formula; space group; method; remark; enthalpy of mixing ΔH_mix from the C2 end members MgZn5O6 and MgCd5O6 [meV/atom]
Cd3Zn2MgO6; C2, #5; revPBE+D3(BJ); doubtful: it includes the strain energy of another functional's geometry; 16.78
CdZn4MgO6; C2, #5; revPBE+D3(BJ); doubtful: it includes the strain energy of another functional's geometry; 8.489